Simulation summary

formula; symmetry; case; functional; remark; result
CoIn2O4; Fd-3m; neutral Co vacancy (V_Co), 28-atom simulation cell, with respect to the elemental phases; DFT (PBEsol); -; formation energy E_f 1.55 eV
AlSe; P6_3mc; -; r2SCAN+D3(BJ); -; "cell parameter a 3.742 Å; unit-cell parameter c 32.86 Å"
CrPd2Au6; C2/m; -; TM; not the ground state; "mean density of states in a window of roughly ±0.2 eV centred on E_F 0.468 states/eV per atom; spin polarization near the Fermi level 27.80 %; largest atomic spin magnetic moment 3.547 μB"
Y3NiCu2Al3; P-62m; -; PET-OMat-S (machine-learned potential); -; atomic volume 18.9 Å³/atom
TlIrCrO6; P312; neutral F interstitial defect (F_i), 27-atom simulation cell, with respect to the elemental phases; r2SCAN-L; doubtful: it includes the strain energy of another functional's geometry; formation energy E_f 0.62 eV
Mg2Pt3Al; Cmmm; Cu substituting for Mg (site 3 of 3), 1 in 12; r2SCAN meta-GGA; -; "cell parameter a 4.116 Å; unit-cell edge length b 12.35 Å; unit-cell parameter c 7.043 Å; mean dopant-site bond length (CN = 12) 2.793 Å; relative variation of the volume per atom -0.906 %"
W3Mo8; C2/m; -; DFT (PBEsol); -; mean density of states in a window of roughly ±0.4 eV centred on E_F 0.600 states/eV per atom
Y8C3NS4; R-3m; neutral S vacancy (V_S) (site 1 of 2), 32-atom simulation cell, with respect to the elemental phases; r2SCAN meta-GGA; -; formation energy E_f 5.18 eV
Sn5Ge3Si4; Pm; -; MS0; -; mean density of states in a window of roughly ±0.4 eV centred on E_F 0.069 states/eV per atom
Ca2AsH (100); P4/nmm; 6.5 Å thin film; HSE06 hybrid DFT; -; calculated direct band gap 2.074 eV
InCrS3; Cmc2_1; two-dimensional structure, thickness of 2 layers; HSE12s; -; largest atomic spin magnetic moment 3.061 μB
CdZn5S2Se4; P3m1; substitutional P on the Se site (P_Se) (site 1 of 4), 1 out of 12; HSE06 hybrid DFT; doubtful: it includes the strain energy of another functional's geometry; energy of substitution 2.61 eV
K2LiScCl6 (100); I4/m; 3.4 Å thin film; r2SCAN meta-GGA; -; E_surf 0.37 J/m^2
RbAlS2; C2; -; DFT (PBEsol); -; compression modulus 16 GPa
NbNi (101); P4/mmm; 13.2 Å thin film; HSE12s; -; calculated energy gap 0.00 eV
NiSe2V2O10; P-1; neutral Ni-on-Se antisite, 30-atom cell, from the pure elements; r2SCAN meta-GGA; doubtful: it includes the strain energy of another functional's geometry; formation energy E_f 1.98 eV